Computed values

Formula & Symmetry & Case & Method & Result \\
\hline
(11$\bar{2}$0) SnGe$_4$SSe$_4$ surface & R3m, #160 & 3.9 Å thick & HLE16 & VBM depth below vacuum 6.06 eV \\
InGaN2 & Amm2 & neutral Ga vacancy (site 2 of 2), 32-atom cell, from the pure elements & PET-OMat-S+D3(BJ) (machine-learned potential) & formation enthalpy 7.29 eV \\